r2SCAN predicts that Ga$_{3}$AlN$_{3}$Sb (R3m) has a density of 5.466 g/cm³, a mean distance to the nearest neighbour of 2.036 Å, a lattice constant a of 3.149 Å, a lattice constant c of 42.46 Å and a mean distance from the N site to its 4 nearest neighbours of 1.937 Å.